First-principles data

formula & space group & system & theory & remark & result & lab value \\
\hline
Hg3Be5S7Se & P3m1 & - & BEEF-vdW & - & theoretical lowest direct bandgap 0.553 eV & - \\
Cu4ZnHgSn2Se6Te2 & Cm & -1.5% uniaxial strain along [010] & r²SCAN & - & atomic volume 25.1 Å³ per atom & - \\
B20 manganese silicide & P213, no. 198 & at a pressure of 15 GPa & GGA-PBEsol & - & lattice parameter along the a axis 4.383 Å; ρ 6.551 g/cm³; avg. NN distance rNN 2.223 Å; min. Mn–1NN distance 2.223 Å; longest Mn bond length in the first coordination shell 2.689 Å; ΔV/V0 -5.811 % & MnSi (P213) at ambient pressure: a = 4.56 Å; MnSi (cubic, P213) at ambient pressure: density = 5.98 g/cm³ \\
Ag2 Co3 Mo3 & Pmm2, no. 25 & - & AM05 & - & net magnetic moment μ 0.38 Bohr magnetons per atom & - \\
manganese diphosphide (MnP2) & P6/mmm, no. 191 & - & MS0 & not the ground state; doubtful: this method may have relaxed the cell to another structure than the given one & net magnetic moment μ 0.23 Bohr magnetons per atom & - \\
caesium hexafluorogermanate (Cs2GeF6) & Fm-3m, no. 225 & - & r²SCAN & - & static k value 5.0 & - \\
Hf2 N4 Zr3 & P-3m1, no. 164 & +3% (0001) biaxial strain & r²SCAN-L & - & atomic volume 13.7 Å³ per atom & - \\
Hg5 S4 Se1 Te1 Zn1 & Pm, no. 6 & - & PET-MAD-S 1.6 (machine-learned potential) & - & atomic volume 26.9 Å³ per atom & - \\
VMoS4 & C2/m & - & rVV10 & - & theoretical band gap Eg 0.00 eV & - \\
As1 B1 Ga1 P1 & R3m, no. 160 & +1.2% (0001) biaxial strain & BEEF-vdW & - & strain energy 3.178 meV atom⁻¹; average in-plane stress (σxx + σyy)/2 (tensile > 0) 2.452 GPa & - \\
Ag2 Au1 Te2 & C2/m, no. 12 & - & PET-MAD-S 1.6 (machine-learned potential) & - & atomic volume 24.8 Å³ per atom & - \\
C26H16O2 & P21/c, no. 14 & +1% (010) biaxial strain & HSE06+D3(BJ) & doubtful: the cell isn't fully relaxed & theoretical band gap Eg 2.60 eV & - \\